First-principles data

According to PBEsol, Ti2Al3Pt3 (space group R-3m) (1 + 1 superlattice) has a formation energy of -0.8 eV/atom. According to r2SCAN, intermetallic Ti2NbMo3 (space group C2/m) has a formation energy of -0.1 eV/atom. When InBr (Cmcm) is measured, the formation enthalpy is -175.3 kJ/mol (298.15 K). At the LDA level, indium(I) bromide (space group Fm-3m) shows a formation energy of -0.8 eV/atom. At the r2SCAN level, intermetallic UCo2Ni2Sn (space group Imm2) ((1,1) superlattice) (remark: doubtful: it includes the strain energy of another functional's geometry) shows a formation energy of -0.1 eV/atom.